{"compound": "hexagonal AuInSn₂", "space_group": "P-6m2, hexagonal", "method": "DFT-r2SCAN", "DOS within ~0.4 eV of EF [states/eV per atom]": 0.428}
{"compound": "hexagonal ScTe", "space_group": "P6₃/mmc, hexagonal", "method": "DFT-r2SCAN", "DOS within ~0.4 eV of EF [states/eV per atom]": 0.617}
{"compound": "1T-PtSe₂", "method": "optB88-vdW", "DOS within ~0.4 eV of EF [states/eV per atom]": 0.248}
{"compound": "trigonal SnGe₄Si", "space_group": "P3m1, trigonal", "system": "P replacing Sn (PSn), 1 in every 4 substituted", "method": "DFT-PBE", "remark": "doubtful", "DOS within ~0.4 eV of EF [states/eV per atom]": 0.145}
{"compound": "cubic V₆Ni₁₆Si₇", "space_group": "Fm-3m, cubic", "system": "Sb replacing Si (Sb_{Si}) (site 2 of 2), 1 in every 7 substituted", "method": "DFT (LDA)", "DOS within ~0.4 eV of EF [states/eV per atom]": 0.975, "spin polarisation of the electronic states near the Fermi level [%]": 15.61, "total magnetization of the cell [Bohr magnetons]": 7.976, "largest atomic spin magnetic moment [Bohr magnetons]": 1.027}
{"compound": "CoPtNi", "space_group": "I4mm", "method": "DFT-PBEsol", "DOS within ~0.4 eV of EF [states/eV per atom]": 1.185, "spin polarisation of the electronic states near the Fermi level [%]": -57.25, "largest atomic spin magnetic moment [Bohr magnetons]": 1.815}
{"compound": "monoclinic ordered Hf₀.₁₂₅Zr₀.₈₇₅N", "space_group": "C2/m, monoclinic", "method": "DFT-PBE", "DOS within ~0.4 eV of EF [states/eV per atom]": 0.349}
{"compound": "NbW3S8", "space_group": "Pmm2", "system": "neutral S vacancy (site 3 of 4), 24-atom cell", "method": "PBE+D3(BJ)", "DOS within ~0.4 eV of EF [states/eV per atom]": 0.239}
{"compound": "monoclinic AlW₂Mo₃", "space_group": "Pm, monoclinic", "method": "DFT-PBE", "DOS within ~0.4 eV of EF [states/eV per atom]": 0.543}
{"compound": "hexagonal close-packed Ti", "method": "DFT-PBE", "DOS within ~0.4 eV of EF [states/eV per atom]": 1.263}
{"compound": "orthorhombic TaTiSi₂", "space_group": "Cmmm, orthorhombic", "method": "DFT-PBE", "DOS within ~0.4 eV of EF [states/eV per atom]": 0.543}
{"compound": "TiW2TaSi4", "space_group": "Pmm2", "method": "LDA (VWN)", "DOS within ~0.4 eV of EF [states/eV per atom]": 0.483}
{"compound": "monoclinic YCBr", "space_group": "C2/m, monoclinic", "system": "neutral interstitial C (Cᵢ), 24-atom supercell", "method": "vdW-DF-cx", "DOS within ~0.4 eV of EF [states/eV per atom]": 0.148}
{"compound": "trigonal Ge₂SbGaTe₅", "space_group": "P3m1, trigonal", "system": "Pb replacing Sb (PbSb), 1 in every 4 substituted", "method": "DFT (LDA)", "DOS within ~0.4 eV of EF [states/eV per atom]": 0.350}
{"compound": "rhombohedral MgY₂", "space_group": "R32, rhombohedral", "system": "neutral Mg vacancy (VMg), 24-atom supercell", "method": "DFT-PBEsol", "DOS within ~0.4 eV of EF [states/eV per atom]": 1.327}
{"compound": "orthorhombic ThOs₂B₂", "space_group": "Fddd, orthorhombic", "system": "Zr replacing Th (ZrTh), 1 in every 6 substituted", "method": "DFT-r2SCAN", "DOS within ~0.4 eV of EF [states/eV per atom]": 0.330}
{"compound": "orthorhombic TaRe", "space_group": "Cmmm, orthorhombic", "system": "neutral Re antisite on the Ta site (ReTa), 32-atom supercell", "method": "DFT-r2SCAN", "DOS within ~0.4 eV of EF [states/eV per atom]": 0.535}
{"compound": "hexagonal TaMnFe₄", "space_group": "P6₃mc, hexagonal", "method": "DFT-PBEsol", "DOS within ~0.4 eV of EF [states/eV per atom]": 1.228, "spin polarisation of the electronic states near the Fermi level [%]": -7.84, "largest atomic spin magnetic moment [Bohr magnetons]": 3.000}
{"compound": "monoclinic HfZr₅N₆", "space_group": "P2/m, monoclinic", "system": "O replacing N (ON) (site 2 of 4), 1 in every 12 substituted", "method": "DFT-PBEsol", "DOS within ~0.4 eV of EF [states/eV per atom]": 0.323}
{"compound": "Cu3Au-type Pt₃Cd", "system": "As replacing Cd (AsCd), 1 in every 8 substituted", "method": "DFT-PBEsol", "DOS within ~0.4 eV of EF [states/eV per atom]": 0.763}
{"compound": "Y2AlSi2", "space_group": "Immm", "system": "Ga substituting for Si, 10% Ga", "method": "PW91", "DOS within ~0.4 eV of EF [states/eV per atom]": 0.478}
{"compound": "hexagonal MoN", "space_group": "P6₃/mmc, hexagonal", "method": "LDA (VWN)", "DOS within ~0.4 eV of EF [states/eV per atom]": 0.404}
{"compound": "hexagonal YSi₂", "system": "Ga replacing Si (GaSi), 1 in every 16 substituted", "method": "AM05", "DOS within ~0.4 eV of EF [states/eV per atom]": 0.507}
{"compound": "WZrSe₄", "system": "two-dimensional crystal", "method": "DFT-PBEsol", "DOS within ~0.4 eV of EF [states/eV per atom]": 0.532, "mean in-plane stiffness (2D Young's modulus) [N/m]": 76.28}
{"compound": "orthorhombic RuIrCu₆Al₈", "space_group": "Cmmm, orthorhombic", "system": "Ni replacing Cu (NiCu) (next to 8 Al and 6 Cu), Ni doping level: 16.7%", "method": "revPBE", "DOS within ~0.4 eV of EF [states/eV per atom]": 0.218}
{"compound": "monoclinic ZrPt₂Se₃Te₃", "space_group": "Cm, monoclinic", "system": "In replacing Pt (InPt) (6-fold site), In doping level: 25%", "method": "rev-vdW-DF2", "DOS within ~0.4 eV of EF [states/eV per atom]": 0.365}
{"compound": "monoclinic Hf₃W₃C₅", "space_group": "Cm, monoclinic", "method": "DFT-r2SCAN", "DOS within ~0.4 eV of EF [states/eV per atom]": 0.345}
{"compound": "VMo3N4", "space_group": "P-3m1", "system": "neutral Mo vacancy (site 1 of 2), 32-atom cell", "method": "DFT-PBEsol", "DOS within ~0.4 eV of EF [states/eV per atom]": 0.450}
{"compound": "TaNbSeSTe2", "space_group": "P3m1", "system": "P substituting for S (next to 3 Nb), 1 in 6", "method": "r²SCAN+rVV10", "DOS within ~0.4 eV of EF [states/eV per atom]": 0.676}
{"compound": "PtBiTe", "space_group": "P213", "system": "neutral Bi-on-Pt antisite, 24-atom cell", "method": "DFT-r2SCAN", "DOS within ~0.4 eV of EF [states/eV per atom]": 0.377}
{"compound": "Ca3Cu2O4Cl2", "space_group": "I4/mmm", "system": "neutral F interstitial, 44-atom cell", "method": "DFT-PBE", "DOS within ~0.4 eV of EF [states/eV per atom]": 0.161}
{"compound": "Ta4C3Si", "space_group": "P63/mmc", "system": "As substituting for Si, 25% As", "method": "DFT-PBEsol", "DOS within ~0.4 eV of EF [states/eV per atom]": 0.358}